{"compound": "MoGe2", "space_group": "Pnma", "system": "(100) surface, 9.5 Å film", "method": "GGA-PBEsol", "surface energy [J/m²]": 2.03}
{"compound": "orthorhombic Ta2AsP (0 1 0)", "space_group": "No. 44", "system": "6.8 Å film", "method": "PET-OMAD-S (machine-learned potential)", "surface energy [J/m²]": 2.62}
{"compound": "Hf5C2N3", "space_group": "C2/m", "system": "B substituting for C, 1 in 6", "method": "SevenNet-l3i5 (machine-learned potential)", "substitution energy [eV]": 0.98}
{"compound": "monoclinic TaTiAl8", "space_group": "No. 10", "method": "EAM (force field)", "remark": "doubtful: it relaxed to a cell whose proportions differ from the given one's by over 8%", "shear modulus (Hill average) [GPa]": 14.54, "Young's modulus (Hill average) [GPa]": 40.49, "highest zone-centre vibration of the computed cell [cm⁻¹]": 289.9, "energy of mixing from TiAl4 and TaAl4 in the R-3m structure [meV/atom]": 17.82}
{"compound": "monoclinic ScCu2InO4 (0 1 0)", "space_group": "No. 12", "system": "8.1 Å film", "method": "HSEsol", "ionization potential [eV]": 5.18}
{"compound": "diamond-cubic Ge", "space_group": "Fd-3m", "system": "(111) surface, 6.6 Å film, hydrogen-capped", "method": "r²SCAN", "ionization potential [eV]": 4.79}
{"compound": "SnSb2Te4", "space_group": "R-3m", "system": "sheet, 1 layer", "method": "rev-vdW-DF2", "ionization potential [eV]": 5.11}
{"compound": "triclinic YInAl10N12", "space_group": "No. 2", "method": "GGA-PBE", "energy of mixing from YAl5N6 and InAl5N6 in the C2/m structure [meV/atom]": -5.361}
{"compound": "wurtzite GaAs (11-20)", "system": "10.0 Å film", "experimental value": "GaAs (F-43m): ionisation energy = 5.47 eV (vacuum-cleaved surface)", "method": "PBE+D3", "ionization potential [eV]": 5.08}
{"compound": "hexagonal TiMoGe2", "space_group": "No. 187", "method": "GGA-PBE", "bulk modulus [GPa]": 144}
{"compound": "delafossite PdCoO2 (10-10)", "space_group": "No. 166", "system": "6.6 Å film", "method": "GGA-PBE", "surface energy [J/m²]": 1.79}
{"compound": "trigonal In3GaSe3S", "space_group": "No. 156", "system": "substitutional Zn on the Ga site, 1 in 4", "method": "LDA", "remark": "doubtful: the moment doesn't fit the electron count, so bands are partly filled on this k-mesh", "net spin moment of the cell [μB]": 0.549, "largest spin moment on one atom [μB]": 0.050}